DFT results

With spin-polarized r2SCAN+rVV10 on geometries relaxed without spin, we obtain for the TiC/o-Hf$_{0.5}$Zr$_{0.5}$O$_2$/TiC stack in short circuit ((001)-oriented Pca2_1 film, Ti-terminated (111) electrodes) (NaCl-type TiC strained onto a cation-ordered film of 8 cation planes, sharp-interface monodomain model, polarization relative to the cubic CaF₂-type structure) (remark: the same calculation in r2SCAN+rVV10 missed its lab check; includes any change in the interface's bonding) an n-type Schottky barrier for P away from the electrode relative to P toward it of 0.45 eV.
Calculations on the TiN/o-Hf$_{0.5}$Zr$_{0.5}$O$_2$/TiN stack in short circuit ((001)-oriented Pca2_1 film, Ti-terminated (111) electrodes) (8 cation planes thick, ordered alloy, rock-salt TiN strained to fit the film, abrupt single-domain model, polarization counted from cubic fluorite, with 1/2 N added for each outermost cation at its top interface, at the top electrode) with r2SCAN+rVV10 (remark: this method missed its lab check; a band edge is near the Fermi level in r2SCAN+rVV10, so carriers may spill into the film; electrons in the film probably pin an interface's barrier; includes any change in the interface's bonding) yield an n-type Schottky barrier for P away from the electrode relative to P toward it of 0.94 eV.
With r2SCAN+rVV10, we obtain for a shorted capacitor of polar (Pca21) ZrO2 (111) between Cr(111) electrodes (6 cation planes thick, bcc Cr strained to fit the film, abrupt single-domain model, polarization counted from cubic fluorite) (remark: this method missed its lab check; the electrode is strained by up to 6.5%; an electrode reconstructed; sensitive to spin; includes any change in the interface's bonding) an n-type Schottky barrier for P away from the electrode relative to P toward it of -0.39 eV and an effective screening length of -0.043 Å.
Calculations on a shorted capacitor of polar (Pca21) Hf0.5Zr0.5O2 (001) between W(110) electrodes (8 cation planes thick, ordered alloy, bcc W strained to fit the film, single domain, polarization counted from cubic fluorite, with Ga in place of all the outermost cations and 1/2 O removed for each outermost cation at its top interface, at the top electrode) with LDA on r2SCAN+rVV10 geometries (remark: the same calculation in r2SCAN+rVV10 missed its lab check; an interface reacted; includes any change in the interface's bonding) yield an n-type Schottky barrier for P away from the electrode relative to P toward it of 0.92 eV.